PET-OMat-S (machine-learned potential) gives CsRbZn2As2 [P-3m1] an E_f of -0.44 eV/atom.

PET-OMAD-S (machine-learned potential) gives La3 S4 Sc1 [Cmmm] an E_f of -2.01 eV/atom.